[GGA-PBE] CuInW₂O₈ in P2: energy of formation = -1.77 eV per atom
[PBE+D4] Bi₃Te₂O in P3̄m1: energy of formation = -0.33 eV per atom